Simulation summary

Compound; Symmetry; Case; Method; Remark; Result
alpha-quartz SiO2; P3221; interstitial H; r²SCAN with HSE06 band edges; -; "zero-phonon line (ZPL) for hole capture at q = -1 4.77 eV; relaxation energy for hole capture in charge state -1 2.39 eV; ⟨ħω⟩ (h⁺ capture, initial q = -1) 80 meV; lower-bound estimate of the Huang–Rhys parameter S for hole trapping in charge state -1 29.8; classical hole capture barrier from the configuration coordinate diagram (initial charge -1) 0.60 eV; E_em (radiative h⁺ capture, initial charge -1) 2.38 eV"
O4 Si1 Ti1; F-43m; Ti-site Nb; r²SCAN with HSE06 band edges; further charges may be stable; "number of unpaired electrons in the +1 charge state 0.00; number of unpaired electrons in the 0 charge state 1"